First-principles data

compound, symmetry, system, method, result
Ba3MgSn2, Ibam, -, r2SCAN, nearest neighbours (Mg–Sn) 3.08 Å; nearest neighbours (Ba–Sn) 3.47 Å
La4Ni3Ge, Pmm2, -, r2SCAN, formation energy -0.43 eV per atom
Ba2Rh2Ga, R-3m, -, r2SCAN+rVV10, "electrons per atom (filled shells, Ba 5p) 5.9; band centre from the Fermi level (filled shells, Ba 5p) -14.00 eV; electrons per atom (filled shells, Rh 4d) 8.6; band centre from the Fermi level (filled shells, Rh 4d) -2.11 eV; electrons per atom (filled shells, Ga 4s) 1.3; band centre from the Fermi level (filled shells, Ga 4s) -6.73 eV"
CsSrCrCl6, P312, -, r2SCAN+U+rVV10, "electrons per atom (filled shells, Cs 5p) 6.0; band centre from the valence band top (filled shells, Cs 5p) -5.99 eV; electrons per atom (filled shells, Cr 3d) 4.4; band centre from the valence band top (filled shells, Cr 3d) -1.72 eV; electrons per atom (filled shells, Cl 3p) 5.6; band centre from the valence band top (filled shells, Cl 3p) -1.30 eV"
Ca2YSbO6, R-3, 121Sb Mössbauer resonance, r2SCAN, isomer shift against InSb (Sb) 8.45 mm/s; quadrupole coupling (Sb) 0.72 mm/s; field gradient Vzz (Sb) -1.65 ×10²¹ V/m²; field gradient's asymmetry (Sb) 0.00
K6O3Cl, P21/m, -, r2SCAN+rVV10, computed band gap 0.00 eV
KSr4Sb3O12, Im-3m, -, r2SCAN, computed band gap 3.18 eV
Ba2GaSbN, P21/m, -, r2SCAN+rVV10, unscreened plasma energy of free electrons 2.16 eV; least unscreened plasma energy over polarisations 1.03 eV; lowest plasmon 0.92 eV; width of clear window above plasmon 0.00 eV; sunlight absorbed by an opaque piece 69 %; daylight through a 10 nm film 49 %
CaAgP, F-43m, -, r2SCAN, electron density of states mass 0.14 m_e; effective density of conduction states at 300 K 1.3e+18 per cm³; distance to the next conduction band 3.49 eV; hole mass 0.90 m_e; hole density of states mass 2.8 m_e; effective density of valence states at 300 K 1.2e+20 per cm³
FrLuMnSe3, Cmcm, -, r2SCAN+rVV10, distance to the next valence band of its spin 0.00 eV
K4Mn3F10, I4/mmm, -, r2SCAN+U, largest spin moment within a sphere 4.23 μB
Fe3Br8, C2/m, -, r2SCAN+U+rVV10, mean Bader basin volume (Fe) 12.1 Å³; mean Bader basin volume (Br) 36.2 Å³
ScMgZn4, P6/mmm, -, r2SCAN, shear modulus 45.3 GPa; Young's modulus 112 GPa; Poisson ratio 0.24; density 5.45 g/cm³; hydrostatic bulk modulus 70.2 GPa; universal anisotropy index 0.58
Ca2PdPt4Ga3, P-4m2, -, r2SCAN, states at the Fermi level 0.46 per eV per atom
Ca3Ru, Cmcm, -, r2SCAN+rVV10, width of hyperbolic range 0.00 eV; mean interband ε2 from 800 to 2500 nm 27
La2AtBr5, Pm, -, r2SCAN shifted to the HSE06 gap + SOC, refractive index at 589 nm (along a) 2.15; refractive index at 589 nm (perpendicular to the ab plane) 2.22; refractive index at 589 nm (along b) 2.24
BaRhGa4, Pmma, -, r2SCAN, mean Bader basin volume (Ba) 27.4 Å³; mean Bader basin volume (Rh) 20.7 Å³; mean Bader basin volume (Ga) 19.7 Å³
LuGeO3Cl, C2/m, -, r2SCAN, hole mass (along [101]) 1.9 m_e; hole mass (along b) 2.1 m_e; hole mass (along [10−1]) 7.7 m_e
Pd2Te3Se, C2/m, -, r2SCAN+rVV10, unscreened plasma energy of free electrons 3.48 eV; least unscreened plasma energy over polarisations 2.48 eV; lowest plasmon 17.57 eV; plasmonic quality −ε1/ε2 at 633 nm 0.19; sunlight absorbed by an opaque piece 41 %; daylight through a 10 nm film 21 %
Eu2IrH5, I4mm, -, r2SCAN, magnetisation 1.55 T
LaCuMnSe3, P21/m, -, HSE06, computed least direct gap 1.60 eV
K3MgPu2O9, Cm, -, r2SCAN+U, formation energy -2.43 eV per atom
Pr3Pt2, R-3, -, r2SCAN, absorption of a small sphere in water (400 to 700 nm) 22 μm²/μm³; absorption of a small sphere in water (700 to 1350 nm) 5.1 μm²/μm³
CuTi2Se4, C2/m, -, r2SCAN, shear modulus 34.3 GPa; Young's modulus 87.9 GPa; Poisson ratio 0.28; density 5.75 g/cm³; hydrostatic bulk modulus 66.1 GPa; universal anisotropy index 0.71